DFT results

At the r²SCAN level, α-quartz SiO2 shows a total magnetic moment per atom of 0.00 Bohr magnetons per atom.

According to r²SCAN, MgMn6Sn6 (space group P6/mmm) has a total magnetic moment per atom of 0.00 Bohr magnetons per atom.

According to HSE, AlPSe4 (space group I222, #23) has a total magnetic moment per atom of 0.00 Bohr magnetons per atom.

At the r²SCAN level, the calcium nickel arsenide CaNi4As2 (space group P42/mnm, #136) shows a total magnetic moment per atom of 0.00 Bohr magnetons per atom.

At the r²SCAN level, the calcium zinc germanide Ca2ZnGe3 (space group P63/mmc, #194) shows a total magnetic moment per atom of 0.00 Bohr magnetons per atom.

According to r²SCAN+rVV10, the barium indium antimonide BaIn2Sb4 (space group Pnma, #62) has a total magnetic moment per atom of 0.00 Bohr magnetons per atom.

According to rev-vdW-DF2, Ag2I3Br (space group P-1, #2) has a total magnetic moment per atom of 0.00 Bohr magnetons per atom.

According to r²SCAN+rVV10, C3H6ON2 (space group I41/a, #88) has a total magnetic moment per atom of 0.00 Bohr magnetons per atom.

At the r²SCAN level, Ni2TaGa (space group Fm-3m) shows a total magnetic moment per atom of 0.00 Bohr magnetons per atom.

At the r²SCAN level, the Mn-Pd-Sn compound Mn2Pd7Sn3 (space group I4/mmm, #139) shows a total magnetic moment per atom of 0.76 Bohr magnetons per atom.

According to r²SCAN, the calcium zinc phosphide CaZn2P2 (space group P-3m1, #164) has a total magnetic moment per atom of 0.00 Bohr magnetons per atom.

According to r²SCAN, the sodium yttrium sulfide NaYS2 (space group R-3m, #166) has a total magnetic moment per atom of 0.00 Bohr magnetons per atom.

At the HSE06+D3 level, defect chalcopyrite CdGa2Te4 shows a total magnetic moment per atom of 0.00 Bohr magnetons per atom.

According to r²SCAN, Sr3As2O6 (space group P-1, #2) has a total magnetic moment per atom of 0.00 Bohr magnetons per atom.

At the r²SCAN level, the iron germanide Fe13Ge3 (space group Pm-3m, #221) shows a total magnetic moment per atom of 2.09 Bohr magnetons per atom.

According to r²SCAN, the Pt-In compound PtIn (space group C2/m, #12) has a total magnetic moment per atom of 0.00 Bohr magnetons per atom.

At the rev-vdW-DF2 level, bismuthinite (Bi2S3) shows a total magnetic moment per atom of 0.00 Bohr magnetons per atom.

According to r²SCAN, the yttrium zirconium nitride YZr3N4 (space group Cmmm, #65) has a total magnetic moment per atom of 0.00 Bohr magnetons per atom.

At the r²SCAN level, the La-Ni-Al compound LaNi2Al5 (space group Immm, #71) shows a total magnetic moment per atom of 0.00 Bohr magnetons per atom.

At the r²SCAN level, the scandium titanium nitride ScTi3N4 (space group R-3m, #166) shows a total magnetic moment per atom of 0.00 Bohr magnetons per atom.

According to r²SCAN+rVV10, CuC4H4O4·H2O (space group Pmn21) (remark: the magnetic order is undecided) has a total magnetic moment per atom of 0.06 Bohr magnetons per atom.

According to r²SCAN, the silver hafnium telluride Ag4HfTe4 (space group Pbam, #55) has a total magnetic moment per atom of 0.00 Bohr magnetons per atom.

At the r²SCAN+rVV10 level, V2O3(SO4)2 (space group C2/c, #15) shows a total magnetic moment per atom of 0.00 Bohr magnetons per atom.

At the r²SCAN level, the calcium manganese arsenide CaMn2As2 (space group P-3m1, #164) shows a total magnetic moment per atom of 0.00 Bohr magnetons per atom.

According to r²SCAN+rVV10, RbGeBr3 (space group Pna21, #33) has a total magnetic moment per atom of 0.00 Bohr magnetons per atom.

According to r²SCAN, the Li-Sr-Pd compound Li3SrPd (space group P21/m, #11) has a total magnetic moment per atom of 0.00 Bohr magnetons per atom.

At the r²SCAN level, the vanadium palladium nitride V2PdN (space group P63/mmc, #194) shows a total magnetic moment per atom of 0.00 Bohr magnetons per atom.

At the vdW-DF3-opt2 level, PdSeS (space group P212121, #19) shows a total magnetic moment per atom of 0.00 Bohr magnetons per atom.

At the r²SCAN level, the copper molybdenum oxide Cu3Mo2O9 (space group P-1, #2) shows a total magnetic moment per atom of 0.00 Bohr magnetons per atom.

At the r²SCAN+rVV10 level, HgZnSeS (space group R3m) shows a total magnetic moment per atom of 0.00 Bohr magnetons per atom.

According to r²SCAN, ZrAuIn (space group F-43m) has a total magnetic moment per atom of 0.00 Bohr magnetons per atom.

At the r²SCAN+rVV10 level, the rubidium magnesium sulfide Rb2Mg2S3 (space group C2/m, #12) shows a total magnetic moment per atom of 0.00 Bohr magnetons per atom.